Computed values

Q: What does LDA give for a neutral Ga-on-Pt antisite in Pt3GaO8 (R-3m) (24-atom cell, from the pure elements) (remark: doubtful: it includes the strain energy of another functional's geometry)?
A: The formation energy is -2.29 eV.

Task: estimate the PBEsol result for the neutral point defect V_Hf in hafnium carbide Hf6C (P-31m, #162) (C-rich environment, 28 atoms per supercell).
Answer: formation energy 3.37 eV

Task: estimate the SevenNet-0 (machine-learned potential) result for the neutral point defect V_Ba in barium lutetium bismuth oxide Ba2LuBiO6 (C2/m, #12) (30-atom supercell, elemental reference states).
Answer: formation energy 7.99 eV

Q: What does optB88-vdW give for the neutral point defect Rh_Mg in magnesium rhodium platinum boride MgRh2PtB (P4/mmm, #123) (30-atom supercell, elemental reference states) (remark: doubtful: it includes the strain energy of another functional's geometry)?
A: The formation energy is 3.01 eV.

Task: estimate the r2SCAN+D4 result for the neutral point defect S_Hg in mercury sulfide HgS (P42/mnm, #136) (Hg-rich environment, 32 atoms per supercell) (remark: doubtful: it includes the strain energy of another functional's geometry).
Answer: formation energy 2.44 eV

Q: What does LDA give for a neutral Sn vacancy (site 1 of 6) in Sn6Ge9Si (Cm) (32-atom cell, from the pure elements) (remark: doubtful: a label or description may not fit the structure that was computed)?
A: The formation energy is 1.24 eV.

Q: What does PET-OMat-S (machine-learned potential) give for the neutral point defect P_Al (next to 1 As and 3 P) in Ga3Al3P4As2 (Cm, #8) (36-atom supercell, elemental reference states)?
A: The formation energy is 2.84 eV.

Q: What does MACE-MPA-0 (machine-learned potential) give for the neutral point defect Al_Ni in FeCoNiAl intermetallic (F-43m, #216) (32-atom supercell, elemental reference states)?
A: The formation energy is 0.57 eV.

Q: What does HSE06 give for a neutral V-on-Cr antisite in V6CrGe (Pm-3) (32-atom cell, from the pure elements) (remark: doubtful: it includes the strain energy of another functional's geometry)?
A: The formation energy is -1.14 eV.

Task: estimate the LDA result for the neutral point defect Zn_Hf in ordered Hf0.5Ti0.5IrCoZn (P-4m2, #115) (32-atom supercell, elemental reference states) (remark: doubtful: it includes the strain energy of another functional's geometry).
Answer: formation energy 2.26 eV

Q: What does MS1 give for the neutral point defect Cu_Y in yttrium copper selenide Y2CuSe (R-3m, #166) (28-atom supercell, elemental reference states) (remark: doubtful: it includes the strain energy of another functional's geometry)?
A: The formation energy is 2.28 eV.

Task: estimate the MS1 result for the neutral point defect V_Ge (site 4 of 5) in ordered Ge2.5Si2.5C (P1, #1) (24-atom supercell, elemental reference states) (remark: doubtful: it includes the strain energy of another functional's geometry).
Answer: formation energy 1.69 eV

Task: estimate the r²SCAN result for the neutral point defect V_Ge (site 7 of 10) in Ge5Si2 (Cm, #8) (Ge-rich environment, 42 atoms per supercell) (remark: doubtful).
Answer: formation energy 3.01 eV

Task: estimate the rev-vdW-DF2 result for the neutral point defect V_La (site 2 of 2) in La2AgIn3 intermetallic (P3m1, #156) (36-atom supercell, elemental reference states) (remark: doubtful: it includes the strain energy of another functional's geometry).
Answer: formation energy 2.75 eV

Task: estimate the OFR2 result for the neutral point defect Zr_Hf in ordered Hf0.5Zr1.5SnN (P3m1, #156) (32-atom supercell, elemental reference states) (remark: doubtful: it includes the strain energy of another functional's geometry).
Answer: formation energy -0.21 eV

Q: What does r2SCAN+D3(BJ) give for the neutral point defect V_Se (next to 1 Cu, 1 Sc and 2 Zr) in scandium copper zirconium selenide ScCuZrSe4 (Imma, #74) (28-atom supercell, elemental reference states) (remark: doubtful: it includes the strain energy of another functional's geometry)?
A: The formation energy is 4.07 eV.

Q: What does HSE06 give for the neutral point defect V_N (site 3 of 4) in HfZr2N2O3 (Cm, #8) (32-atom supercell, elemental reference states) (remark: doubtful: it includes the strain energy of another functional's geometry)?
A: The formation energy is 4.70 eV.

Q: What does r2SCAN+SOC give for the neutral point defect V_Sc (next to 3 Ga and 4 Si) in scandium gallium silicide Sc4Ga3Si (Pmm2, #25) (32-atom supercell, elemental reference states)?
A: The formation energy is 3.49 eV.

Task: estimate the optB86b-vdW result for the neutral point defect V_Bi (site 2 of 2) in Bi3AsSe2 (C2/c, #15) (36-atom supercell, elemental reference states) (remark: doubtful: it includes the strain energy of another functional's geometry).
Answer: formation energy 0.11 eV

Q: What does optB88-vdW give for the neutral point defect O_i in AuCu2Sn3 intermetallic (P-3m1, #164) (36-atom supercell, elemental reference states) (remark: doubtful: it includes the strain energy of another functional's geometry)?
A: The formation energy is -0.71 eV.

Q: What does PBEsol+D3(BJ) give for the neutral point defect V_Al (site 1 of 2) in gallium aluminum phosphide Ga3Al4P7 (R3, #146) (28-atom supercell, elemental reference states) (remark: doubtful: it includes the strain energy of another functional's geometry)?
A: The formation energy is 5.33 eV.

Q: What does PET-MAD-S 1.6 (machine-learned potential) give for the neutral point defect V_N (next to 3 Mo and 3 Nb) in niobium molybdenum nitride Nb3MoN4 (P-6m2, #187) (32-atom supercell, elemental reference states)?
A: The formation energy is 0.23 eV.

Q: What does r2SCAN+rVV10 give for the neutral point defect V_Te (site 2 of 4) in ordered Cd0.8Zn0.2Se0.2Te0.8 (Cm, #8) (30-atom supercell, elemental reference states)?
A: The formation energy is 2.76 eV.

Task: estimate the r²SCAN result for a neutral Al-on-Ag antisite (next to 9 Ag and 3 Al) in Ag3Al (C2/c) (32-atom cell, Ag-rich) (remark: doubtful).
Answer: formation energy 0.09 eV